| Crystal | Symmetry | expt. | Theory | Result |
|---|---|---|---|---|
| SrAu₆Si | R3̄m, rhombohedral | - | r2SCAN | plasma frequency 4.90 eV; √⟨v_F²⟩ 7.26 ×10⁵ m/s; ρλ 16.1 ×10⁻¹⁶ Ω m²; ω_p,min 3.76 eV; ω_p,max 5.38 eV; product of resistivity and electron mean free path along the most favourable axis 14.2 ×10⁻¹⁶ Ω m² |
| ZnSbF₇ | Imma, orthorhombic | - | r2SCAN | V_zz(Zn) -9.38 ×10²¹ V/m²; EFG asymmetry parameter η at the Zn site 0.04; abs(C_Q) for Zn 27.7 MHz; highest pure quadrupole resonance frequency of zinc 8.30 MHz; V_zz(Sb) -13.0 ×10²¹ V/m²; EFG asymmetry parameter η at the Sb site 0.20 |
| Rb₃Ce₃ThSe₈ | R3̄m, rhombohedral | - | r2SCAN+rVV10 | energy separation between the spin-up and spin-down valence band maxima 0.02 eV; spin splitting between the conduction band edges 0.04 eV |
| LaCu₂In | Pmma, orthorhombic | - | r2SCAN | magnetization M 0.04 Bohr magnetons per atom |
| Cs₂BaThSe₄ | P2/m, monoclinic | - | r2SCAN+rVV10 | atomic volume 37.4 A^3/atom |
| NaCaGeBr₅ | C2/c, monoclinic | - | r2SCAN+rVV10 | m_e* at 7° from c 0.87 m_e; conduction-band effective mass 7° off the bc-plane normal 2.2 m_e; electron effective mass along the b axis 2.8 m_e |
| BaZn(SeO3)2 | P21/c | - | r2SCAN | elastic modulus c11 75.7 GPa; elastic modulus c12 24.2 GPa; elastic modulus c13 16.8 GPa; elastic modulus c22 37.5 GPa; elastic modulus c23 20.4 GPa; elastic modulus c33 59.4 GPa |
| SrAu₂GaSn | P4/nmm, tetragonal | - | r2SCAN | electronic density of states at the Fermi level N(E_F) 0.42 per eV per atom |
| Sc₅CBi₂Sb | P4/mmm, tetragonal | - | r2SCAN | logarithmic volume derivative of the magnetic moment 2.80; bulk modulus 75.8 GPa |
| Sc₆MgCo₂ | Immm, orthorhombic | - | r2SCAN | d_NN(Co–Co) 2.19 Å; shortest Sc–Co distance 2.46 Å; shortest Sc–Mg distance 2.93 Å |
| Ca₂Zn₃Ga₄Sn | P4̄m2, tetragonal | - | r2SCAN | average interband ε₂ between 800 and 2500 nm 23 |
| Sc₄Pt | I4/m, tetragonal | - | r2SCAN | atomic volume 21.9 A^3/atom |
| MoZn₇ | Fm3̄m, cubic | - | r2SCAN | avg. Bader vol. (Mo) 17.0 Å3; avg. Bader vol. (Zn) 13.9 Å3 |
| FeAsSe | Pmn2₁, orthorhombic | - | r2SCAN | avg. Bader vol. (Fe) 10.7 Å3; avg. Bader vol. (As) 18.2 Å3; avg. Bader vol. (Se) 19.9 Å3 |
| Sr₂PdZnGa₂ | Ibam, orthorhombic | - | r2SCAN | ρλ along the worst axis 39.3 ×10⁻¹⁶ Ω m² |
| guyanaite (CrO(OH)) | Pmn2₁, orthorhombic | CrO(OH) (phase not stated): refractive index = 2.155 (at 589 nm, in the basal plane) | r2SCAN+U shifted to the HSE06 gap | static index of refraction (electronic only) 2.08; electronic part of the relative permittivity (ε_el) 4.32; RI at 589 nm 2.13; birefringence Δn at long wavelengths 0.015; birefringence Δn at 589 nm 0.018; Abbe's number 31 |